First-principles data

Compound & System & Method & Remark & Base-10 logarithm of the forward rate constant in s⁻¹ at 250 °C \\
\hline
a-Al2O3 (7.2 OH/nm²) & reaction C3H7Cl2Si* + H* → C3H8 + Cl2Si* at a full inhibitor layer of trichloro(propyl)silane (bound by Si(nPr)Cl3 + H* → SiC3H7Cl2* + HCl; 2.7 per nm²), 1.11 nm² cell & transition-state theory on optB88-vdW//r²SCAN+rVV10 & r2SCAN+rVV10 missed its lab check on layers' densities and losses; a lower path may exist; one patch of a glass that a learned potential made; the saddle may be that of another motion; the slab has a lower form; with estimated vibrations & -8.6 \\